First-principles data

HSE06 on r2SCAN+rVV10 geometries predicts that a free-standing (112) film of 6 cation layers cut from anatase (I41/amd) TiO2 (with 2 H2O taken up on each face per 29 Å² cell) (remark: not checked against measurements; these methods wrongly put other TiO2 phases below rutile) has an energy relative to bulk rutile (P42/mnm) and isolated H<sub>2</sub>O at 0 K of -155.4 meV per cation and a bulk energy of the corresponding polymorph with respect to rutile (P42/mnm) of -91.7 meV per cation.